Simulation summary

MgZn3O4 [Cc] / rigid-ion Morse (force field) / energy relative to the Pc order 0.277 meV/atom
TaNbP2 [Cc] / PBE (remark: doubtful: it includes the strain energy of another functional's geometry) / energy relative to the Pc order -0.114 meV/atom